Calculated properties

HSE06 gives the (11-20) surface of Ti2TaMo3 (P3m1) (9.1 Å film) a theoretical bandgap of 0.00 eV.
SevenNet-l3i5 (machine-learned potential) predicts that Pb substituting for Sn in Cd2SnSiAs4 (I-4) (1 in 4) has a ΔE_sub of 0.62 eV.
r²SCAN+D3(BJ)+SOC gives a neutral missing Cd atom (v(Cd)) (site 4 of 6) in ordered Cd0.75Hg0.25S (#1) (relative to the pure elements, supercell of 32 atoms) (remark: doubtful: it includes the strain energy of another functional's geometry) a formation enthalpy of 4.58 eV.
BEEF-vdW gives Zn4SnPbTe8 (#38) (remark: doubtful: it includes the strain energy of another functional's geometry) a formation enthalpy of -0.28 eV atom⁻¹.